We ran PBE on the (001) surface of FeSiO3 (C2/c) (5.0 Å film) and found that its net magnetic moment μ is 0.80 μB/atom.

When the Zn2SSe (11-20) surface (R3m) (film 5.8 angstroms in thickness) is calculated with TPSS, the electron affinity is 3.57 eV.

We ran LDA on the CuPt-type Ga2AsSb (11-20) surface (film 6.3 angstroms in thickness) and found that its work function is 5.00 eV.

We ran PBE on a neutral Si vacancy defect (Vac_Si) in sinoite (disilicon dinitride oxide) (30-atom simulation cell) and found that its average outward displacement of the defect's nearest neighbors is 0.133 Å and its largest displacement of a host atom is 0.305 Å.